{"formula": "ordered In₀.₅Ga₀.₅S", "sg": "P6₃mc", "case": "2D slab, 1-layer", "xc": "PBE+D3(BJ)", "remark": "doubtful", "E_vac − E_VBM [eV]": 6.5}
{"formula": "Si2N2O", "sg": "Cmc21", "case": "S substituting for N, 1 in 12", "xc": "DFT (PBE)", "unit-cell edge length a [Å]": 9.194, "cell length b [Å]": 5.530, "c lattice constant [Å]": 4.934, "mean dopant–neighbour distance over the 3 closest atoms [Å]": 2.237, "volumetric strain based on volume per atom [%]": 2.763}
{"formula": "zinc silicon nitride", "sg": "P3m1", "case": "Ag on the Zn site (Ag_{Zn}), 25% Ag doping", "xc": "DFT (PBE)", "remark": "doubtful", "net spin magnetic moment per cell [μ_B]": 0.999, "maximum local spin moment [μ_B]": 0.281}
{"formula": "Zn₅S₃SeTe", "sg": "Imm2", "case": "(100) surface, slab thickness = 7.9 Å", "xc": "PET-OMat-S (machine-learned potential)", "surface formation energy [J/m^2]": 0.3}
{"formula": "molybdenum mononitride", "sg": "P6₃/mmc", "case": "S on the N site (S_{N}), 1 out of 16", "xc": "DFT (PBE)", "mean density of states in a window of roughly ±0.4 eV centred on E_F [states/eV per atom]": 0.469}
{"formula": "MgZnF4", "case": "(100) film, about 13 Å thick ({110} on the underlying tetragonal axes), with Br for the outermost F", "xc": "PBE+U", "E_vac − E_VBM [eV]": 5.4}
{"formula": "PtTiSi", "sg": "Pnma", "case": "(010) surface, slab thickness = 5.7 Å", "xc": "MACE-MPA-0+D3(BJ) (machine-learned potential)", "surface formation energy [J/m^2]": 2.9}
{"formula": "ordered Hf₀.₅Ti₀.₅Si", "sg": "Pmn2₁", "case": "Zr on the Hf site (Zr_{Hf}), 12.5% Zr doping", "xc": "DFT (PBE)", "mean density of states in a window of roughly ±0.4 eV centred on E_F [states/eV per atom]": 0.350}
{"formula": "BiSbSe₃", "sg": "R3m", "case": "2D slab, 2L", "xc": "hybrid DFT (HSE06)", "remark": "doubtful", "E_vac − E_VBM [eV]": 5.6}
{"formula": "Sn₂SiGeO₈", "sg": "Pmmm", "xc": "DFT (r2SCAN)", "m_h* (harmonic average over directions) [m_0]": 1.738, "G_H [GPa]": 117.2, "Young's modulus (Voigt–Reuss–Hill average) [GPa]": 301.5, "isotropic Poisson ratio (VRH)": 0.286, "speed of sound (longitudinal, polycrystalline) [km/s]": 7.958, "isotropic aggregate V_S [km/s]": 4.354}
{"formula": "AuYGe", "sg": "P6₃mc", "case": "(112̄0) surface, slab thickness = 8.8 Å", "xc": "DFT (PBEsol)", "surface formation energy [J/m^2]": 1.5}
{"formula": "NbTaTiC₃", "sg": "P3m1", "case": "P on the C site (P_{C}) (next to 3 Ta and 3 Ti), 16.7% P doping", "xc": "DFT (r2SCAN)", "mean density of states in a window of roughly ±0.4 eV centred on E_F [states/eV per atom]": 0.356}